Computed values

At the HSE06@PBE level, a sheet of BP shows an electron affinity of 4.0 eV. At the HSE06 level, a sheet of SnZrS4 shows an electron affinity of 6.1 eV. According to revPBE, the (010) face of baddeleyite (ZrO2) (thickness t = 7.9 Å) has an electron affinity of 1.5 eV. In experiments on ZrO2 (phase not stated), the electron affinity is 2.07 eV. According to GGA-PBEsol, the (100) surface of In2GaAs3 (space group I-4m2) (4.2 Å film) has an electron affinity of 3.9 eV. According to PW91, the (11-20) face of rhombohedral Al3GaInAs5 (space group R3m) (thickness t = 6.2 Å) has an electron affinity of 4.7 eV. According to PBE+D3(BJ), a (001) film of GeO2 (roughly 11 Å in thickness, outermost O sites occupied by Se) has an electron affinity of 5.1 eV. At the r²SCAN level, the (110) face of cubic GaN (thickness t = 9.5 Å) shows an electron affinity of 4.0 eV. When GaN (wurtzite, P63mc) is measured, the electron affinity is 4.1 eV (298 K). According to GGA-PBE, the (100) surface of GeSi3 (space group Fmm2) (5.8 Å film, hydrogen-capped) has an electron affinity of 3.4 eV. At the r²SCAN level, the (11-20) surface of InGaTe2 (space group R-3m) (4.3 Å film) shows an electron affinity of 4.7 eV. According to SCAN, a sheet of SnPb3S2Se2 (remark: doubtful) has an electron affinity of 3.0 eV. At the r²SCAN level, the (110) surface of rock-salt BaS (space group Fm-3m) (11.4 Å film) shows an electron affinity of 1.9 eV. Experimentally, BaS (cubic, Fm-3m) has an electron affinity of 0.84 eV (800 K). At the revPBE level, the (110) face of GaSb (thickness t = 8.8 Å) shows an electron affinity of 3.9 eV. In the lab, it shows an electron affinity of 4.06 eV (single crystal, (110) face, photoelectric threshold minus gap). According to GGA-PBEsol, a (11-20) film of AlGaN2 (roughly 8 Å in thickness, outermost Ga sites occupied by B) has an electron affinity of 3.3 eV. At the PW91 level, the (111) face of antifluorite PtK2Br6 (thickness t = 18.3 Å) shows an electron affinity of 5.1 eV. According to revTPSS, the (11-20) face of rhombohedral Al4P2AsSb (space group R3m) (thickness t = 10.1 Å) has an electron affinity of 4.6 eV. At the PBEsol+D3(BJ) level, the (010) face of monoclinic Zn3HgS4 (space group Cm) (thickness t = 3.9 Å) shows an electron affinity of 3.2 eV. According to WC, a sheet of MnCdBr3Cl (remark: doubtful) has an electron affinity of 4.1 eV. At the rev-vdW-DF2 level, a (001) film of Rb2CaH4 (about 15 Å thick) shows an electron affinity of 1.2 eV. At the GGA-PBEsol level, the (100) face of orthorhombic Ag3PS4 (space group Pmn21) (thickness t = 3.8 Å) shows an electron affinity of 3.5 eV. At the PBE0@PBE level, a (110) film of AlN (about 9 Å thick) shows an electron affinity of 2.9 eV. At the GGA-PBEsol level, the (001) face of orthorhombic InS (space group Pnnm) (thickness t = 7.9 Å) shows an electron affinity of 4.3 eV. At the r²SCAN level, the (100) face of orthorhombic In3P2As (space group Imm2) (thickness t = 8.4 Å) shows an electron affinity of 3.9 eV. At the LDA level, the (0001) face of beta-Si3N4 (space group P63/m) (thickness t = 7.3 Å) shows an electron affinity of 4.2 eV. When Si3N4 (amorphous) is measured, the electron affinity is 2.1 eV. At the GGA-PBE level, the (010) face of orthorhombic Ag2GeS3 (space group Cmc21) (thickness t = 10.4 Å) shows an electron affinity of 4.6 eV.